{"formula": "Nb4Ga2AlScO16", "sg": "P1, #1", "xc": "r²SCAN", "mean distance from Al to its 6 nearest neighbours [Å]": 1.937}
{"formula": "RhBaGe3(100) surface", "sg": "I4mm, #107", "case": "4.5 Å thin film", "xc": "r2SCAN+D3(BJ)-ATM", "density of states within about 0.2 eV of the Fermi level [states/eV per atom]": 0.650}